SrScAgSe3 [Cmcm] by GGA-PBEsol => calculated minimum direct band gap 1.025 eV